At the hybrid DFT (HSE06) level, C(Al) in α-aluminium oxide (spin-polarized, total moment 0 μB at charge state -1 and 1 μB at charge state -2, not the lowest-energy structure but a metastable one at charge state -1) (remark: it has rearranged away from the named sites; one charge is never the lowest (negative U); one vibration describes it poorly; such barriers missed their lab check, and real ones can be far lower) shows a classical electron capture barrier at charge -1 from the configuration coordinate diagram of 0.06 eV, a Marcus barrier for electron capture in charge state -1 of 0.00 eV and a Marcus barrier height for hole trapping at the defect with charge -2 of 1.07 eV.
At the DFT (r2SCAN) level, V(N)–S(N) in w-aluminum nitride (charge state -2) (remark: leaves out electrons in basins with no nucleus) shows a Bader charge of one Al atom 3.4 Å from the defect center of 2.40 e, a Bader charge of one N atom 3.4 Å from the defect center of -2.42 e, a Bader charge of one Al atom 3.6 Å from the defect center of 2.37 e, a Bader charge of one N atom 4.0 Å from the defect center of -2.41 e, a Bader charge of one N atom 4.1 Å from the defect center of -2.42 e and a Bader charge of one N atom 4.2 Å from the defect center of -2.43 e.
According to harmonic transition-state theory on rev-vdW-DF2, the reaction CH3CH2OH* → CH3CHOH* + H* on Mo(110) precovered with 1.7 C6H6 per nm² (1.75 nm² cell) (remark: this method missed its lab check on clean surfaces' barriers) has a base-10 logarithm of the forward reaction rate constant in s⁻¹ at 200 °C of 7.6, a base-10 logarithm of the forward reaction rate constant in s⁻¹ at 300 °C of 8.5, a base-10 logarithm of the forward reaction rate constant in s⁻¹ at 400 °C of 9.1 and a log10 of the reverse rate constant in s⁻¹ at 300 °C, per site at unit coverages of 4.2.
At the binary-encounter-Bethe (BEB) theory on G0W0 levels//ωB97X-D3(BJ) level, gaseous MoF4 (name: molybdenum tetrafluoride) (remark: not checked against measurements) shows a total ionization cross section at an incident electron energy of 12 eV of 0.129 Å², a total ionization cross section at an incident electron energy of 15 eV of 0.332 Å², a total ionization cross section at an incident electron energy of 20 eV of 1.68 Å², a total ionization cross section at an incident electron energy of 30 eV of 4.41 Å², a total ionization cross section at an incident electron energy of 50 eV of 7.24 Å² and a total ionization cross section at an incident electron energy of 70 eV of 8.50 Å².
According to ωB97X-D3(BJ), the gas-phase protolysis Ni(EtCp)2 + N2H4 → Ni(NH2NH)(EtCp) + EtCpH (EtCpH: 1-ethylcyclopentadiene) has a length of the reacting Ni–C bond in the first reactant of 2.18 Å, a Ni–C Mayer bond order in the first reactant (reacting bond) of 1.85, a net charge on the Ni atom in reactant 1 by Hirshfeld partitioning of 0.22 e, a length of the reacting H–N bond in the second reactant of 1.02 Å and a Mayer bond order of the reacting H-N bond in the second reactant of 0.99.
According to RPBE on r2SCAN+rVV10 geometries, a shorted metal-ferroelectric-metal structure of Pca2_1 Hf₀.₅Zr₀.₅O₂(001) with O-terminated IrO₂(100) as top and bottom electrodes (8 cation planes thick, ordered alloy, rutile IrO2 strained to fit the film, abrupt single-domain model, polarization counted from cubic fluorite, with 1/2 O removed for each outermost cation at its top interface, polarized toward the top interface) (remark: not checked against measurements; an electrode reconstructed; the film became distorted at an interface; the reference film became distorted at an interface; includes any change in the interface's reconstruction) has an uncorrected ΔE_red (stoichiometric → reduced interface, vs. O₂ at 0 K) of 2.29 eV per O removed.
At the hybrid DFT (HSE06) level, Ta(Ga) in monoclinic gallia (charge +1, spin 1/2, on the Ga site with 6 O at a mean 2.00 Å, about Cs symmetry, nucleus: O with 3 Ga at 1.89 to 2.08 Å and 1 Ta at 2.14 Å, 2.14 Å from the atom with the most spin, mean of 2 alike) (remark: sensitive to the k-mesh) shows a principal component of A(¹⁷O) with the smallest absolute value of -0.82 MHz, an oxygen-17 hyperfine interaction tensor eigenvalue with the middle absolute value of -1.25 MHz, a ¹⁷O HFC principal value Aii (greatest in magnitude) of -8.18 MHz and a core spin-polarisation contribution to A_iso(¹⁷O) of 0.41 MHz.
At the optB86b-vdW on r2SCAN geometries level, interstitial Cr in V2AlC (space group P63/mmc) shows an atomic magnetic moment of chromium of 0 μB.